Calculated properties

β-Ga₂O₃, Ge_Ga-Hᵢ pair, charge 0, at a 4-fold site of Ga, C1 symmetry
functional: PBEsol at r²SCAN's lattice
H–Ge bond length at the defect: 1.588 angstrom

diamond-cubic Ge (space group Fd3̄m), V_Ge-Hᵢ pair, at the measured lattice, charge -3, C3v symmetry
functional: PBEsol
remark: the cell may be too small
H–Ge bond length at the defect (64-site supercell, single k-point): 1.574 angstrom